{"compound": "AgPt2O6", "space_group": "#162", "method": "DFT (r2SCAN)", "K0 [GPa]": 122}
{"compound": "Sr2Sc2Sb2S", "space_group": "#139", "method": "r²SCAN+rVV10", "remark": "metallic, and in good metals electrons carry most of the heat", "B/G ratio": 1.95, "speed of longitudinal sound waves [km/s]": 4.48, "transverse sound velocity [km/s]": 2.47, "Debye-averaged speed of sound [km/s]": 2.75, "Debye temperature TD [K]": 269, "κph,min [W m⁻¹ K⁻¹]": 0.56}
{"compound": "YPd3As2", "space_group": "#12", "method": "DFT (r2SCAN)", "nearest-neighbour Pd–As distance [Å]": 2.39, "nearest-neighbour Y–As distance [Å]": 3.05, "nearest-neighbour Y–Pd distance [Å]": 3.08}
{"compound": "Y8ZnAs3Te4", "space_group": "R-3m", "method": "r²SCAN+rVV10", "mean atomic volume [Å³/atom]": 26.8}
{"compound": "In4GeSb2Te", "space_group": "#121", "method": "r²SCAN+rVV10", "G-modulus [GPa]": 21.5, "Young's modulus [GPa]": 55.7, "Poisson ratio (ν)": 0.30, "mass density [g/cm3]": 5.60, "B [GPa]": 45.5, "AU": 0.61}
{"compound": "LaScNi2Sn2", "space_group": "P-3m1", "method": "DFT (r2SCAN)", "abs(CQ) for Sc [MHz]": 7.96, "highest nuclear quadrupole resonance frequency of scandium [MHz]": 1.70, "Vzz(Ni) [×10²¹ V/m²]": 2.57, "η of the EFG at Ni": 0.00, "abs(CQ) for Ni [MHz]": 10.1, "highest nuclear quadrupole resonance frequency of nickel [MHz]": 5.03}
{"compound": "Ni4Pt5Zn", "space_group": "#123", "method": "DFT (r2SCAN)", "mean atomic volume [Å³/atom]": 13.3}
{"compound": "ordered SrIn0.2Ga0.8", "space_group": "#123", "method": "DFT (r2SCAN)", "mean Bader atomic volume of strontium [Å3]": 21.3, "mean Bader atomic volume of indium [Å3]": 43.2, "mean Bader atomic volume of gallium [Å3]": 38.3}